DFT results

According to r2SCAN molecular dynamics, the recoil ejection of Mo from the surface of monolayer MoS2 containing O_S substitutional defects at 2.9 nm⁻² (θ = 0° kick along the outward normal to Mo, 19.8 eV, anchored by 4 Mo-S and 2 Mo-O bonds, 1.66 Å below the highest atom, 1.40 nm² cell, 0 K, single trajectory) has a peak magnitude of the restoring force acting on the Mo recoil of 10.99 eV/Å, an upward shift of the molybdenum atom where the force is largest of 0.62 Å, an angle between the flight direction and the surface normal as the Mo comes clear of 26 degrees, an E_kin,∥(Mo) on clearing the surface of 0.15 eV, a lattice kinetic energy as the departing Mo atom clears the slab of 3.89 eV and a largest displacement of any substrate atom when the molybdenum atom breaks free of the surface of 0.69 Å.